At the rev-vdW-DF2//r2SCAN+rVV10 level, MoO2Cl2 adsorbed on a full inhibitor layer of butylphosphonic acid (bound by BuPO3H2 → PC4H10O3* + ½ H2; 4.8 per nm²) on clean Pt(111) surface (1.67 nm² of surface per supercell) (remark: not checked against measurements) shows a molecular adsorption energy, E(surface + molecule) − E(surface) − E(molecule) of -0.56 eV.
At the HSE06-D3(BJ)//r2SCAN+rVV10 level, H2 adsorbed on a full inhibitor layer of aniline (bound by aniline + OH* → C6H6N* + H2O; 2.7 per nm²) on native oxide of molybdenum, modeled as amorphous MoO3 with 4.1 OH per nm² (1.46 nm² of surface per supercell) (remark: r2SCAN+rVV10 missed its lab check on layers' densities and losses; one patch of a glass that a learned potential made) shows a molecular adsorption energy, E(surface + molecule) − E(surface) − E(molecule) of -0.08 eV.
According to optB88-vdW//r2SCAN+rVV10, RuO4 adsorbed on monoclinic HfO2(-111) hydroxylated to 2.3 OH/nm² at terminal sites and 2.3 OH/nm² at bridging sites (1.31 nm² of surface per supercell) (remark: not checked against measurements) has a molecular adsorption energy, E(surface + molecule) − E(surface) − E(molecule) of -1.23 eV.
According to rev-vdW-DF2//r2SCAN+rVV10, MoO2Cl2 adsorbed on a full inhibitor layer of (dimethylamino)dimethyl(3,3,3-trifluoropropyl)silane (bound by SiMe2(C2H4CF3)(NMe2) + H* → SiC5H10F3* + C2H7N; 1.8 per nm²) on amorphous Al2O3 with 7.2 OH/nm² (1.11 nm² of surface per supercell) (remark: not checked against measurements; one patch of a glass that a learned potential made; the slab has a lower form) has a molecular adsorption energy, E(surface + molecule) − E(surface) − E(molecule) of -0.37 eV.
According to r2SCAN+rVV10, bis(ethylbenzene)molybdenum adsorbed on a full inhibitor layer of aniline (bound by aniline → C6H6N* + ½ H2; 2.7 per nm²) on bare W(110) (1.48 nm² cell) (remark: not checked against measurements; a structure isn't fully relaxed) has a molecular adsorption energy, E(surface + molecule) − E(surface) − E(molecule) of -0.99 eV.
At the rev-vdW-DF2//r2SCAN+rVV10 level, bis(ethylcyclopentadienyl)ruthenium adsorbed on a full inhibitor layer of octylphosphonic acid (bound by OctPO3H2 + OH* → PC8H18O3* + H2O; 4.1 per nm²) on amorphous SiO2 with 4.1 OH/nm² (1.45 nm² of surface per supercell) (remark: not checked against measurements; one patch of a glass that a learned potential made; the slab has a lower form) shows a molecular adsorption energy, E(surface + molecule) − E(surface) − E(molecule) of -0.58 eV.
According to ωB97M-V//r2SCAN+rVV10, tetrakis(ethylmethylamido)hafnium adsorbed on OH-terminated 4H-SiC(0001) (one OH per surface Si atom) (1.80 nm² of surface per supercell) (remark: not checked against measurements; on the hexagonally stacked one of this polytype's two terraces) has a molecular adsorption energy, E(surface + molecule) − E(surface) − E(molecule) of -0.91 eV.
According to optB88-vdW//r2SCAN+rVV10, bis(ethylcyclopentadienyl)ruthenium adsorbed on a full inhibitor layer of butanoic acid (bound by nPrCOOH → C4H7O2* + ½ H2; 5.6 per nm²) on bare TiN(100) slab (1.78 nm² of surface per supercell) (remark: not checked against measurements) has a molecular adsorption energy, E(surface + molecule) − E(surface) − E(molecule) of -0.80 eV.
According to optB88-vdW//r2SCAN+rVV10, tetrakis(dimethylamido)hafnium adsorbed on a full inhibitor layer of aniline (bound by aniline → C6H6N* + H*; 2.7 per nm²), less one molecule per cell, on bare NiSi(010), in the setting Pnma, whose b is the shortest axis (1.13 nm² cell) (remark: not checked against measurements; the slab has a lower form) has a molecular adsorption energy, E(surface + molecule) − E(surface) − E(molecule) of -1.35 eV.
At the r2SCAN+rVV10 level, tricarbonyl(trimethylenemethane)ruthenium adsorbed on a full inhibitor layer of (dimethylamino)trimethylsilane (bound by SiMe3(NMe2) → SiC5H14N* + ½ H2; 1.9 per nm²) on clean Cu(110) surface (1.08 nm² of surface per supercell) (remark: not checked against measurements) shows a molecular adsorption energy, E(surface + molecule) − E(surface) − E(molecule) of -0.64 eV.
According to HSE06-D3(BJ)//r2SCAN+rVV10, H2 adsorbed on amorphous WO3 with 4.1 OH per nm² (a model of tungsten's native oxide), carrying the product of MoF6 → MoF5* + F* (1.46 nm² of surface per supercell) (remark: not checked against measurements; one patch of a glass that a learned potential made; the precursor's own reaction is doubtful) has a molecular adsorption energy, E(surface + molecule) − E(surface) − E(molecule) of -0.13 eV.
At the optB88-vdW//r2SCAN+rVV10 level, tricarbonyl(2,3-dimethylbutadiene)ruthenium adsorbed on hydroxylated rutile SnO2(110) with terminal and bridging OH at 4.7 and 4.7 per nm² respectively (1.29 nm² of surface per supercell) (remark: not checked against measurements; sensitive to the slab's thickness) shows a molecular adsorption energy, E(surface + molecule) − E(surface) − E(molecule) of -0.78 eV.
At the rev-vdW-DF2//r2SCAN+rVV10 level, dicobalt hexacarbonyl tert-butylacetylene adsorbed on amorphous Si3N4 surface with 4.3 NH2 nm⁻² and 4.3 NH nm⁻² (1.16 nm² of surface per supercell) (remark: not checked against measurements; a lower, reacted state exists; one patch of a glass that a learned potential made; the slab has a lower form) shows a molecular adsorption energy, E(surface + molecule) − E(surface) − E(molecule) of -0.82 eV.
At the rev-vdW-DF2//r2SCAN+rVV10 level, tricarbonyl(1,3-cyclohexadiene)ruthenium adsorbed on clean Co(0001) surface (0.84 nm² of surface per supercell) (remark: this method missed its lab check on desorption) shows a molecular adsorption energy, E(surface + molecule) − E(surface) − E(molecule) of -2.60 eV.
According to optB88-vdW//r2SCAN+rVV10, RuO4 adsorbed on a full inhibitor layer of benzenethiol (bound by PhSH → C6H5S* + ½ H2; 1.9 per nm²) on clean Ru(0001) surface (1.57 nm² of surface per supercell) (remark: not checked against measurements) has a molecular adsorption energy, E(surface + molecule) − E(surface) − E(molecule) of -1.99 eV.
According to rev-vdW-DF2//r2SCAN+rVV10, tetrakis(dimethylamido)zirconium adsorbed on a full inhibitor layer of acetylacetone (enol) (bound by Hacac + OH* → C5H7O2* + H2O; 3.0 per nm²), less one molecule per cell, on hydroxylated monoclinic ZrO2(-111) with 4.5 bridging OH nm⁻² (1.33 nm² of surface per supercell) (remark: not checked against measurements; the reference layer relaxed to a lower form) has a molecular adsorption energy, E(surface + molecule) − E(surface) − E(molecule) of -0.78 eV.
According to rev-vdW-DF2//r2SCAN+rVV10, tricarbonyl(2,3-dimethylbutadiene)ruthenium adsorbed on silicon (100)-(2×1) surface in which every dimer carries one NH2 group and one hydrogen atom (NH2 always on the same side of the row) (1.18 nm² of surface per supercell) (remark: not checked against measurements) has a molecular adsorption energy, E(surface + molecule) − E(surface) − E(molecule) of -0.56 eV.
According to RPBE//r2SCAN+rVV10, tetrakis(dimethylamido)hafnium adsorbed on bare β-Mo2N(001) (1.44 nm² of surface per supercell) (remark: not checked against measurements; its electronic state is in doubt; r2SCAN+rVV10's magnetism here may be an artefact; the slab has a lower form) has a molecular adsorption energy, E(surface + molecule) − E(surface) − E(molecule) of -0.01 eV.
At the r2SCAN+rVV10 level, MoO2Cl2 adsorbed on a full inhibitor layer of aniline (bound by aniline → C6H6N* + H*; 4.5 per nm²), less one molecule per cell, on bare C54-TiSi2(001) (1.57 nm² cell) (remark: not checked against measurements; a ligand has nearly transferred in the adsorbed state; includes a rearrangement of the surface; the slab has a lower form) shows a molecular adsorption energy, E(surface + molecule) − E(surface) − E(molecule) of -2.60 eV.
At the rev-vdW-DF2//r2SCAN+rVV10 level, H2 adsorbed on AlN(0001), with NH2 on three in four of the top Al atoms and NH3 on the rest, carrying the product of N-H* + Ru(acac)3 → N-Ru(acac)2* + Hacac (1.00 nm² cell) (remark: not checked against measurements; the polar slab has an unscreened field; the precursor's own reaction is doubtful) shows a molecular adsorption energy, E(surface + molecule) − E(surface) − E(molecule) of -0.10 eV.
At the optB88-vdW//r2SCAN+rVV10 level, H2 adsorbed on a full inhibitor layer of acetylacetone (enol) (bound by Hacac + OH* → C5H7O2* + H2O; 2.5 per nm²) on disordered RuO2 layer on Ru(0001), with 3.8 OH per nm² (a model of ruthenium's native oxide) (1.57 nm² cell) (remark: r2SCAN+rVV10 missed its lab check on layers' densities and losses; its electronic state is in doubt; one patch of a glass that a learned potential made) shows a molecular adsorption energy, E(surface + molecule) − E(surface) − E(molecule) of -0.14 eV.
According to rev-vdW-DF2//r2SCAN+rVV10, H2 adsorbed on Cu2O(100) with 5.6 bridging OH per nm² (a model of copper's native oxide), carrying the product of O-H* + Ru(EtCp)(dmpd) → O-Ru(EtCp)* + Hdmpd (1.43 nm² of surface per supercell) (remark: not checked against measurements; the precursor's own reaction is doubtful) has a molecular adsorption energy, E(surface + molecule) − E(surface) − E(molecule) of -0.08 eV.
At the optB88-vdW//r2SCAN+rVV10 level, MoF6 adsorbed on a full inhibitor layer of acetic acid (bound by AcOH → C2H3O* + O* + ½ H2; 3.9 per nm²) on clean Mo(110) surface (1.54 nm² of surface per supercell) (remark: not checked against measurements; the adsorbed precursor is ionized, so this holds only at about one per cell) shows a molecular adsorption energy, E(surface + molecule) − E(surface) − E(molecule) of -1.19 eV.
According to rev-vdW-DF2//r2SCAN+rVV10, H2 adsorbed on amorphous Ta2O5 with 4.7 OH per nm², carrying the product of O-H* + Ru(acac)3 → O-Ru(acac)2* + Hacac (1.27 nm² of surface per supercell) (remark: not checked against measurements; a structure isn't fully relaxed; one patch of a glass that a learned potential made; the slab has a lower form) has a molecular adsorption energy, E(surface + molecule) − E(surface) − E(molecule) of -0.61 eV.